Calculated properties

monoclinic HfO2 (P21/c), vacancy of O, on the O site with 3 Hf neighbours at a mean 2.08 Å, net spin 1 μB at charge +1 and 0 μB at charge 0, in a metastable form at charge 0 | HSE06 hybrid DFT (remark: the host also self-traps holes; such barriers missed their lab check, and real ones can be far lower) | classical capture barrier from the configuration-coordinate curves (hole capture at charge 0) 2.31 eV | Marcus capture barrier (hole capture at charge 0) 2.29 eV